DFT results

According to DFT-HSE06, orthorhombic NiHfW₃O₁₂ in No. 33 has a calculated minimum direct energy gap of 5.15 eV, a calculated density of 5.33 g/cc and an energy relative to the most stable decomposition products of -3 meV atom⁻¹.
At the DFT-HSE06 level, triclinic Na₃LiCd₄Al₄P₈ in No. 1 shows a calculated minimum direct energy gap of 2.24 eV.
According to DFT-HSE06, LiMg2CdAlS5 in Cc has a calculated minimum direct energy gap of 3.78 eV.
At the DFT-HSE06 level, rhombohedral (NH₄)₆Tl₃Mg₈RuF₂₇ in No. 146 (treated as non-magnetic) shows a calculated minimum direct energy gap of 4.24 eV and a calculated density of 4.10 g/cc.